Simulation summary

With r²SCAN+SOC, we obtain for the (110) surface of MgYPdAu in F-43m (7.2 Å film) a calculated band gap of 0.00 eV.
With DFT-LDA, we obtain for a MoAl4(100) slab in No. 87 (9.8 Å thin film) a calculated band gap of 0.00 eV.